Compound & Space group & System & Functional & Result \\
\hline
O3SeZn & Pbca, no. 61 & ε_[100] = +0.75%, uniaxial & DFT-PBEsol & directional harmonic mean hole mass ⟨1/mh*⟩⁻¹ 2.646 m₀; strain energy 0.102 meV atom⁻¹; axial stress under uniaxial loading (tensile positive) 0.537 GPa \\
GeMgN2 & R3m, no. 160 & - & DFT-PBEsol & isotropic shear modulus μ (Hill approximation) 70.09 GPa; polycrystalline Young's modulus (Hill) 180.1 GPa; single-crystal elastic constant C11 261.1 GPa; single-crystal elastic constant C12 94.04 GPa; single-crystal elastic constant C13 59.98 GPa \\